## C2H2_ads on nickel (111)
rev-vdW-DF2 results
shortest C–Ni bond length between adsorbate and surface: 1.95 Å
C–H bond length in the adsorbate: 1.10 Å
adsorbate C–C bond length: 1.40 Å

## CO adsorbed on the clean NiAl(110) surface, molecular adsorbate, areal density 1.08 nm⁻²
vdW-DF2 results
shortest bond from adsorbate C to surface Ni: 1.81 Å

## CH3N(CH3)CHC(CH2)O adsorbed on Ni-terminated δ-Ni2Si(100) (axes b < a < c)
rev-vdW-DF2 results
shortest C–Ni bond length between adsorbate and surface: 2.07 Å
shortest O–Ni bond length between adsorbate and surface: 1.95 Å
shortest N–Ni bond length between adsorbate and surface: 2.04 Å
maximum C-C bond length within the adsorbate: 1.46 Å
C–O bond length in the adsorbate: 1.30 Å
longest intra-adsorbate C-N bond length: 1.48 Å